Computed values

Formula  Space group  Case  Functional  Remark  Result
monoclinic HfO2  P21/c  N on O's site next to interstitial H, on the O site with 3 Hf neighbours at a mean 2.08 Å, net spin 1 μB at charge +1 and 0 μB at charge 0  DD-r²SCAN  one charge is never the lowest (negative U); the host also self-traps holes; from an extrapolated curve; such barriers missed their lab check, and real ones can be far lower  classical hole trapping barrier from configuration-coordinate potential energy curves, defect charge 0 before capture 0.05 eV
diamond cubic Si  -  boron–vacancy pair, net spin 0 μB at charge +1 and 1 μB at charge 0  HISS  the carrier changes its orbital on the way; such barriers missed their lab check, and real ones can be far lower  classical hole trapping barrier from configuration-coordinate potential energy curves, defect charge 0 before capture 0.12 eV
beta-Si<sub>3</sub>N<sub>4</sub>  -  silicon–nitrogen divacancy, on the N site with 3 Si neighbours at a mean 1.73 Å, net spin 2 μB at charge +1 and 1 μB at charge 0  r²SCAN  such barriers missed their lab check, and real ones can be far lower  classical hole trapping barrier from configuration-coordinate potential energy curves, defect charge 0 before capture 0.01 eV; Marcus activation energy for hole capture by the defect in charge state 0 0.02 eV
wurtzite GaN  P63mc  interstitial Ti, net spin 1 μB at charge +3 and 2 μB at charge +2  r²SCAN  one vibration describes it poorly; from an extrapolated curve; such barriers missed their lab check, and real ones can be far lower  classical activation energy for electron capture at charge +3, from the CC diagram 0.00 eV; Marcus barrier height for electron trapping at the defect with charge +3 0.01 eV; classical hole trapping barrier from configuration-coordinate potential energy curves, defect charge +2 before capture 0.52 eV; Marcus activation energy for hole capture by the defect in charge state +2 0.10 eV
4H-SiC  P63mc  Ti on Si's site next to a vacancy of C, on the hexagonal site of C and the quasi-cubic site of Si, net spin 0 μB at charge 0 and 1 μB at charge -1  HSE  the spin is unsure; a lower electronic state was found; from an extrapolated curve; such barriers missed their lab check, and real ones can be far lower  classical activation energy for electron capture at charge 0, from the CC diagram 0.33 eV
alpha-quartz SiO<sub>2</sub>  P3<sub>2</sub>21, #154  rhenium on the silicon site, net spin 4 μB at charge -1 and 3 μB at charge -2, in a metastable form at charge -1  HISS  the carrier changes its orbital on the way; one vibration describes it poorly; from an extrapolated curve; such barriers missed their lab check, and real ones can be far lower  classical activation energy for electron capture at charge -1, from the CC diagram 0.49 eV
InGaZnO<sub>4</sub>  P2/m, #10  sulfur on the oxygen site, with its cations ordered, on the O site with 3 In + 1 Zn neighbours at a mean 2.12 Å, net spin 0 μB at charge +4 and 1 μB at charge +3  HISS  it has rearranged away from the named sites; one charge is never the lowest (negative U); an unsure charge correction; from an extrapolated curve; such barriers missed their lab check, and real ones can be far lower  classical activation energy for electron capture at charge +4, from the CC diagram 0.17 eV; Marcus barrier height for electron trapping at the defect with charge +4 0.18 eV; Marcus activation energy for hole capture by the defect in charge state +3 0.00 eV
beta-Ga<sub>2</sub>O<sub>3</sub>  C2/m, #12  interstitial nitrogen, net spin 1 μB at charge 0 and 0 μB at charge -1, in a metastable form at charge 0  HSE  the carrier changes its orbital on the way; such barriers missed their lab check, and real ones can be far lower  classical activation energy for electron capture at charge 0, from the CC diagram 0.00 eV; Marcus barrier height for electron trapping at the defect with charge 0 0.00 eV